DFT results

crystal  system  functional  remark  result
Si substituting for Ti at the coincidence interface of C54 TiSi2(001) with Ru(0001)  one antisite atom per 0.79 nm², matched at 1:3 surface cells, rotated by 29.9°, Ru strained by 2% and 1.4%, with a the shortest axis and c the longest  GGA-PBEsol  the same calculation in r2SCAN missed its lab check; an idealized interface, with no sites tried inside the Ru; the conductor would break within itself first  Rice–Wang work-of-separation change per antisite atom with the antisite on the Ru fracture surface, negative if embrittling -1.41 eV
Mo substituting for Si at the coincidence interface of tetragonal MoSi2(110) with N-terminated TiN(111)  one antisite atom per 0.71 nm², 4:9 coincidence of surface cells, 0.1° rotation, TiN strained by 0.9% and 0.6%  r²SCAN  this method missed its lab check; an idealized interface, with no sites tried inside the TiN; the fracture surfaces are metastable  Rice–Wang change in the work of separation per antisite atom on the MoSi2 fracture surface (negative if embrittling) -0.22 eV; change in the work of separation per unit area, antisite atom on the MoSi2 fracture surface -0.05 J/m²
Co substituting for Si at the coincidence interface of Si-terminated CoSi2(111) with two sheets of graphene  one antisite defect per 1.10 nm², 3:7 surface-cell match, 10.9° rotation, graphene strains of 0.1% and 0.1%  RPBE+D4  the same calculation in r2SCAN missed its lab check; an idealized interface, with no sites tried inside the graphene  Rice–Wang change in the work of separation per antisite atom on the CoSi2 fracture surface (negative if embrittling) -0.05 eV
Si substituting for Ti at the coincidence interface of C54 TiSi2(001) with Ta-terminated WC-type TaN(0001)  one antisite atom per 1.38 nm², matched at 7:19 surface cells, rotated by 4.2°, TaN strained by -1.2% and -1.8%, with a the shortest axis and c the longest  r²SCAN  this method missed its lab check; an idealized interface, with no sites tried inside the TaN; the host has moments that may be an artifact; the conductor would break within itself first  Rice–Wang change in the work of separation per antisite atom on the TaN fracture surface (negative if embrittling) -0.73 eV; change in the work of separation per unit area, antisite atom on the TaN fracture surface -0.08 J/m²
Si substituting for Co at the coincidence interface of B20 CoSi(001) with two sheets of graphene  one antisite defect per 0.77 nm², 4:15 surface-cell match, 15° rotation, graphene strains of 0.8% and -3%  RPBE+D4  the same calculation in r2SCAN missed its lab check; an idealized interface, with no sites tried inside the graphene; the interface was relaxed in a higher electronic state; the host has moments that may be an artifact  Rice–Wang change in the work of separation per antisite atom on the CoSi fracture surface (negative if embrittling) -0.20 eV
Si substituting for Co at the coincidence interface of B20 CoSi(001) with N-terminated TiN(111)  one antisite atom per 1.15 nm², matched at 6:15 surface cells, rotated by 0°, TiN strained by 1.5% and -2.4%  r²SCAN  this method missed its lab check; an idealized interface, with no sites tried inside the TiN; may not be fully relaxed; the host has moments that may be an artifact; the interface was relaxed in a higher electronic state  Rice–Wang change in the work of separation per antisite atom on the CoSi fracture surface (negative if embrittling) 0.57 eV; change in the work of separation per unit area, antisite atom on the CoSi fracture surface 0.08 J/m²
Al substituting for Cu at the coincidence interface of Al-terminated θ-CuAl2(001) with two sheets of graphene  one antisite defect per 1.08 nm², 3:20 surface-cell match, 15° rotation, graphene strains of 3.5% and -0.4%  r2SCAN+rVV10  the same calculation in r2SCAN missed its lab check; an idealized interface, with no sites tried inside the graphene  Rice–Wang change in the work of separation per antisite atom on the CuAl2 fracture surface (negative if embrittling) 0.03 eV; change in the work of separation per unit area, antisite atom on the CuAl2 fracture surface 0.00 J/m²
Si substituting for Mo at the coincidence interface of tetragonal MoSi2(110) with Ru(0001)  1.24 nm² per antisite atom, 7:19 coincidence of surface unit cells, 4.2° in-plane rotation, strain in Ru of 1.6% and 1.3%  RPBE  the same calculation in r2SCAN missed its lab check; an idealized interface, with no sites tried inside the Ru; a lower structure may exist; a lower, rearranged form isn't counted; the conductor would break within itself first  Rice–Wang change in the work of separation per antisite atom on the MoSi2 fracture surface (negative if embrittling) -0.81 eV
aluminum atom replacing rhodium at the Σ3 [1-10](112) symmetric tilt grain boundary in RhAl of CsCl type  1 antisite/0.87 nm²  RPBE  not checked against measurements  Rice-Wang Δ(2γ_int) per antisite atom, negative if embrittling, with the antisite atom at its most stable site on either fracture surface -1.26 eV
Ni substituting for Al at the coincidence interface of NiAl(110) with bcc Ta(110)  0.70 nm² per antisite atom, 2:3 coincidence of surface unit cells, 0° in-plane rotation, strain in Ta of 0.1% and 0.1%  GGA-PBEsol  the same calculation in r2SCAN missed its lab check; an idealized interface, with no sites tried inside the Ta; the conductor would break within itself first  Rice–Wang work-of-separation change per antisite atom with the antisite on the Ta fracture surface, negative if embrittling 1.71 eV
Al substituting for Ru at the Σ9 (221)[1-10] symmetric tilt grain boundary in CsCl-type RuAl  one antisite atom per 0.80 nm²  RPBE  not checked against measurements  Rice-Wang Δ(2γ_int) per antisite atom, negative if embrittling, with the antisite atom at its most stable site on either fracture surface -0.99 eV
Ti replacing Si at the (131) twin boundary in C54-phase TiSi2  one antisite atom per 0.73 nm², with a the shortest axis and c the longest  r²SCAN  not checked against measurements  Rice-Wang Δ(2γ_int) per antisite atom, negative if embrittling, with the antisite atom at its most stable site on either fracture surface -0.05 eV; change in the work of separation per unit area, antisite atom at its most stable site on either fracture surface -0.01 J/m²; fracture-surface segregation energy of an antisite atom in TiSi2, from a bulk substitutional site to its most stable site on either fracture surface, negative if bound -1.04 eV
Al substituting for Ru at the RuAl(110)/Ta-terminated WC-type TaN(0001) coincidence interface  one antisite atom per 1.51 nm², 6:10 coincidence of surface cells, 24.7° rotation, TaN strained by 1.6% and -0.5%  GGA-PBEsol  the same calculation in r2SCAN missed its lab check; an idealized interface, with no sites tried inside the TaN; the conductor would break within itself first  Rice–Wang change in the work of separation per antisite atom on the RuAl fracture surface (negative if embrittling) -1.30 eV
Si substituting for Mo at the coincidence interface of tetragonal MoSi2(110) with bcc Ta(110)  one antisite atom per 1.06 nm², matched at 3:7 surface cells, rotated by 24.7°, Ta strained by 1.4% and -3.1%  RPBE  the same calculation in r2SCAN missed its lab check; an idealized interface, with no sites tried inside the Ta; the conductor would break within itself first  Rice–Wang work-of-separation change per antisite atom with the antisite on the Ta fracture surface, negative if embrittling -1.60 eV
Si substituting for Co at the Σ9 (221)[1-10] symmetric tilt grain boundary in fluorite CoSi2  one antisite atom per 1.27 nm²  GGA-PBEsol  not checked against measurements  Rice-Wang change in work of separation per antisite atom, with the antisite atom left at its as-cleaved site (negative = embrittling) -0.81 eV
Si substituting for Ni at the metastable form of the coincidence interface of Si-terminated NiSi2(111) with N-terminated TiN(111)  one antisite atom per 0.88 nm², matched at 7:12 surface cells, rotated by 10.9°, TiN strained by -2.8% and -2.8%  r²SCAN  this method missed its lab check; an idealized interface, with no sites tried inside the TiN; the clean interface may be only metastable; the conductor would break within itself first; the fracture surfaces are metastable  Rice–Wang change in the work of separation per antisite atom on the NiSi2 fracture surface (negative if embrittling) -0.83 eV; change in the work of separation per unit area, antisite atom on the NiSi2 fracture surface -0.15 J/m²
Al-site Ni at the commensurate NiAl(110)/3C-SiC(111) heterointerface, Si-terminated on the SiC side  one antisite atom per 1.16 nm², 10:14 coincidence of surface cells, 10.9° rotation, SiC strained by 1.4% and -0.6%  RPBE  the same calculation in r2SCAN missed its lab check; an idealized interface, with no sites tried inside the SiC  Rice–Wang change in the work of separation per antisite atom on the NiAl fracture surface (negative if embrittling) 0.33 eV
Ni substituting for Al at the Σ5 (210)[001] symmetric tilt grain boundary in NiAl with the CsCl structure  1 antisite/0.73 nm²  r²SCAN  not checked against measurements; the host has moments that may be an artifact  Rice-Wang change in work of separation per antisite atom, with the antisite atom left at its as-cleaved site (negative = embrittling) 0.74 eV; change in the work of separation per area (antisite atom left where the cleavage finds it) 0.16 J/m²; free-surface segregation energy from a substitutional site in bulk NiAl (negative if bound) (antisite atom left where the cleavage finds it) 0.40 eV
Co substituting for Si at the coincidence interface of B20 CoSi(001) with bcc Ta(110)  1.15 nm² per antisite atom, 6:15 coincidence of surface unit cells, 1° in-plane rotation, strain in Ta of 2.7% and -3.2%  RPBE  the same calculation in r2SCAN missed its lab check; an idealized interface, with no sites tried inside the Ta; a lower structure may exist; the interface was relaxed in a higher electronic state; the host has moments that may be an artifact; the conductor would break within itself first  Rice–Wang change in the work of separation per antisite atom on the CoSi fracture surface (negative if embrittling) 0.65 eV
Ti substituting for Si at the coincidence interface of C54 TiSi2(001) with bcc Ta(110)  one antisite atom per 1.18 nm², matched at 6:15 surface cells, rotated by 10.7°, Ta strained by 1.6% and 0.2%, with a the shortest axis and c the longest  r²SCAN  this method missed its lab check; an idealized interface, with no sites tried inside the Ta; the conductor would break within itself first  Rice–Wang change in the work of separation per antisite atom on the TiSi2 fracture surface (negative if embrittling) 0.04 eV; change in the work of separation per unit area, antisite atom on the TiSi2 fracture surface 0.01 J/m²
Co substituting for Si at the coincidence interface of Si-terminated CoSi2(111) with Ta-terminated WC-type TaN(0001)  one antisite atom per 0.86 nm², matched at 7:12 surface cells, rotated by 10.9°, TaN strained by -2.2% and -2.2%  GGA-PBEsol  the same calculation in r2SCAN missed its lab check; an idealized interface, with no sites tried inside the TaN; the conductor would break within itself first  Rice–Wang change in the work of separation per antisite atom on the CoSi2 fracture surface (negative if embrittling) -0.42 eV